Relaxed structures from a DFT study of these cases:
- a Ga vacancy with added 2 H near the interface of SiO2 on the polar faces of GaN
- a Ga vacancy near the interface of SiO2 on the polar faces of GaN

They can include metastable forms and reference structures, such as a clean host or a free molecule. Learned potentials proposed many of the starting structures, and made any amorphous part.

A periodic cell (Ga79H6N75O73Si33), relaxed in r2SCAN:
266
Lattice="11.4786 0 0 -0.4415 11.4701 0 0.483 -0.349 25.1699" pbc="T T T"
N 2.298 8.88 0.43
N 8.458 7.234 0.506
N 4.595 11.145 0.593
N 9.379 4.214 0.696
N 6.248 4.914 0.736
N 3.22 5.767 0.712
N 0.114 6.511 0.713
N 5.411 8.044 0.68
N 1.89 0.494 0.844
N 1.01 3.503 0.844
N 10.71 9.596 0.822
N 7.723 10.383 0.833
N 10.315 1.219 0.9
N 7.197 1.957 0.886
N 4.11 2.757 0.957
Ga 10.252 7.768 1.248
Ga 4.071 9.38 1.207
Ga 3.722 0.916 1.338
Ga 8.013 5.464 1.261
Ga 1.877 7.094 1.257
Ga 7.198 8.579 1.319
Ga 1.029 10.123 1.315
Ga 6.76 0.144 1.371
Ga 8.977 2.462 1.428
Ga 2.763 4.03 1.432
Ga 11.12 4.771 1.357
Ga 4.997 6.235 1.363
Ga 0.564 1.738 1.492
Ga 5.881 3.219 1.514
Ga 9.454 10.92 1.486
N 1.899 7.081 3.24
N 10.252 7.811 3.24
N 4.094 9.352 3.21
N 6.756 0.156 3.334
N 3.685 0.926 3.321
N 11.149 4.759 3.317
N 8.062 5.531 3.252
N 4.989 6.291 3.306
N 7.192 8.57 3.273
N 1.024 10.105 3.277
N 0.587 1.715 3.412
N 8.954 2.473 3.38
N 5.874 3.226 3.428
N 2.77 4.014 3.366
N 9.42 10.88 3.411
Ga 3.219 5.81 3.941
Ga 0.123 6.559 3.896
Ga 8.51 7.296 3.932
Ga 5.416 8.084 3.914
Ga 2.353 8.848 3.921
Ga 10.744 9.575 3.941
Ga 4.549 11.113 3.948
Ga 1.918 0.415 3.951
Ga 10.292 1.207 4.012
Ga 7.195 1.934 4.001
Ga 4.091 2.715 3.99
Ga 1.003 3.511 3.992
Ga 9.377 4.274 3.958
Ga 6.319 5.032 3.973
Ga 7.637 10.35 3.961
N 1.907 0.42 5.905
N 7.185 1.95 5.939
N 4.094 2.73 5.94
N 1.006 3.5 5.926
N 9.379 4.279 5.911
N 6.312 5.038 5.922
N 3.236 5.806 5.889
N 0.133 6.561 5.87
N 8.513 7.312 5.9
N 5.433 8.084 5.888
N 2.36 8.857 5.885
N 10.753 9.594 5.899
N 7.64 10.358 5.917
N 4.555 11.123 5.914
N 10.295 1.202 5.958
Ga 3.666 0.931 6.54
Ga 8.949 2.485 6.536
Ga 2.769 4.032 6.536
Ga 11.154 4.775 6.522
Ga 1.908 7.072 6.51
Ga 10.279 7.824 6.534
Ga 1.032 10.117 6.549
Ga 9.417 10.863 6.53
Ga 6.764 0.165 6.563
Ga 0.602 1.705 6.553
Ga 5.873 3.251 6.553
Ga 8.061 5.541 6.586
Ga 4.993 6.308 6.568
Ga 7.193 8.583 6.561
Ga 4.121 9.344 6.565
N 1.924 7.076 8.448
N 6.777 0.174 8.52
N 3.668 0.942 8.491
N 0.622 1.701 8.516
N 8.938 2.483 8.466
N 5.872 3.263 8.502
N 2.753 4.051 8.471
N 11.153 4.764 8.466
N 5.005 6.306 8.535
N 10.274 7.839 8.5
N 7.202 8.594 8.53
N 4.136 9.347 8.539
N 1.044 10.132 8.521
N 9.433 10.865 8.479
N 8.048 5.538 8.553
Ga 10.281 1.213 9.029
Ga 0.162 6.552 9.039
Ga 7.184 1.978 9.145
Ga 4.076 2.767 9.055
Ga 1.009 3.514 9.128
Ga 9.392 4.246 9.133
Ga 2.346 8.83 9.143
Ga 10.764 9.62 9.145
Ga 4.561 11.164 9.119
Ga 1.942 0.427 9.194
Ga 6.282 5.019 9.247
Ga 3.23 5.81 9.176
Ga 8.506 7.315 9.174
Ga 5.465 8.062 9.209
Ga 7.681 10.376 9.168
N 10.279 1.227 10.927
N 4.024 2.803 10.937
N 0.181 6.563 10.941
N 7.154 1.98 11.099
N 0.963 3.495 11.111
N 9.383 4.217 11.057
N 3.23 5.814 11.096
N 2.375 8.838 11.089
N 10.816 9.591 11.15
N 7.748 10.399 11.112
N 4.547 11.186 11.092
N 8.515 7.313 11.177
N 5.487 8.085 11.232
N 1.967 0.445 11.278
N 6.248 4.999 11.266
Ga 0.526 1.677 11.526
Ga 10.333 7.777 11.463
Ga 4.132 9.382 11.486
Ga 11.132 4.824 11.649
Ga 6.808 0.185 11.719
Ga 3.787 1.094 11.745
Ga 8.949 2.443 11.718
Ga 5.751 3.156 11.729
Ga 9.53 10.944 11.704
Ga 2.749 4.043 11.773
Ga 8.069 5.471 11.778
Ga 1.895 7.041 11.819
Ga 7.264 8.659 11.899
Ga 1.097 10.081 11.913
Ga 4.92 6.299 11.967
O 4.886 2.039 13.193
O 10.795 0.066 13.275
H 2.722 3.939 13.292
O 10.993 5.501 13.321
H 1.727 6.964 13.323
O 6.129 11.243 13.434
O 8.942 1.928 13.456
O 8.338 5.26 13.532
O 1.413 9.702 13.646
O 7.4 8.935 13.693
O 4.775 6.353 13.791
Si 9.764 0.822 14.31
Si 9.74 5.38 14.314
Si 6.992 10.324 14.439
Si 4.939 2.397 14.808
O 6.081 3.568 14.885
O 3.153 8.059 14.94
Si 2.329 9.454 14.937
O 3.453 10.638 14.939
O 8.333 11.141 14.902
Si 3.908 6.638 15.131
O 3.476 2.897 15.285
O 9.926 4.096 15.257
O 2.78 5.458 15.325
O 9.707 6.716 15.26
O 10.611 1.552 15.484
O 5.375 1.154 15.733
O 0.923 3.466 15.728
O 5.977 10.154 15.706
Si 2.45 3.986 15.921
Si 10.86 3.059 16.043
O 7.422 5.728 16.022
Si 4.644 11.041 15.971
Si 6.804 4.217 16.194
O 1.471 9.522 16.289
Si 8.582 6.835 16.407
O 4.784 6.723 16.534
O 8.207 8.412 16.62
O 7.861 3.156 16.794
O 10.45 9.853 16.874
O 5.619 4.378 17.295
O 2.648 4.042 17.502
Si 0.449 9.574 17.51
Si 8.971 9.568 17.483
O 4.126 10.778 17.479
O 10.348 3.109 17.602
O 8.022 10.864 17.707
Si 5.274 5.869 17.849
O 9.144 6.376 17.86
Si 8.793 3.07 18.127
O 0.493 8.161 18.327
O 0.887 10.788 18.513
O 6.616 6.355 18.673
O 8.498 1.707 18.927
Si 2.734 4.818 18.897
O 4.066 5.752 18.915
Si 4.79 -0.212 19.009
Si 7.93 0.203 19.025
O 9.325 9.1 19.003
O 6.34 0.189 19.148
O 8.364 4.284 19.127
O 1.444 5.768 19.125
Si 8.15 5.894 19.053
O 3.933 1.144 19.266
Si 0.976 7.248 19.577
O 2.824 3.622 19.961
O 3.929 10.029 20
Si 1.131 -0.184 20.052
O 1.612 1.338 20.331
Si 3.077 2.07 20.293
O 2.26 7.96 20.253
Si 9.386 10.027 20.341
O 8.602 6.564 20.45
O 8.056 10.937 20.363
O 10.61 11.082 20.415
O 11.235 7.045 20.647
Si 2.801 9.324 20.934
O 1.558 10.355 21.044
Si 9.776 7.304 21.285
O 9.516 8.894 21.469
O 3.942 2.186 21.653
O 5.346 0.046 22.318
O 3.221 8.928 22.461
Si 4.831 1.487 22.787
O 9.66 6.73 22.825
O 5.733 8.976 23.393
O 6.049 2.251 23.549
O 4.914 4.478 23.505
O 11.073 4.591 23.538
O 1.096 7.674 23.519
O 9.774 2.24 23.618
O 8.363 4.422 23.627
O 2.325 5.072 23.555
O 1.125 1.217 23.728
O 6.977 6.579 23.651
O 7.793 -0.23 23.793
O 4.284 6.926 23.794
Si 2.273 8.721 23.777
O 8.332 8.652 23.814
Ga 5.606 10.716 23.762
O 9.92 10.669 23.814
O 3.706 1.052 23.945
Ga 0.754 5.917 23.918
Si 8.533 7.066 23.933
O 1.639 10.226 23.869
Si 9.792 3.781 24.04
Ga 6.603 4.017 23.952
Ga 10.861 0.911 24.093
Si 3.776 5.402 24.084
Si 5.74 7.578 24.077
Si 8.453 10.187 24.23
Si 2.315 0.304 24.253
H 7.655 1.576 25.029
H 1.502 3.103 24.989
H 11.139 9.365 24.974
H 4.668 2.434 25.111
